crystal; case; theory; remark; thermochemical onset at 0 K [eV]
gas-phase dissociative electron attachment e⁻ + Ta(OEt) → Ta + OEt⁻; -; ωB97M-V//ωB97X-D3(BJ); "not checked against measurements; includes a large, rough spin-orbit shift; an atom's spin-orbit lowering may be too small"; 2.67
gas-phase electron-impact dissociative ionization e + TaOCl3 → TaCl3⁺ + O + 2e; -; r2SCAN-D4//ωB97X-D3(BJ); not checked against measurements; 15.74
F⁻ formation from gaseous GeF2I2 by electron-induced ion-pair dissociation, leaving GeFI2⁺; -; B2GP-PLYP-D3(BJ)//ωB97X-D3(BJ); not checked against measurements; 9.59
electron-attachment-induced fragmentation of vapor-phase CF3CH2 into CF3CH⁻ and neutral H; parent molecule: 2,2,2-trifluoroethyl radical; PBE0-D3(BJ)//ωB97X-D3(BJ); not checked against measurements; 2.83